formula	symmetry	system	theory	remark	theoretical first bright exciton energy (based on the G0W0 gap) [eV]
ErRb2Cl5	Pnma, No. 62	-	the Bethe-Salpeter equation (on r2SCAN's bands, from G0W0's gap)	4f levels left out	7.16
ZnRbCl3	Cmcm, No. 63	gap: G0W0	the Bethe-Salpeter equation (on r2SCAN's bands, from G0W0's gap)	-	6.28
MoKF7	R3, No. 146	gap: G0W0	the Bethe-Salpeter equation (on r2SCAN's bands, from G0W0's gap)	-	4.68
RbBa2SiO4F	I4/mcm	gap: G0W0	the Bethe-Salpeter equation (on r2SCAN's bands, from G0W0's gap)	-	6.72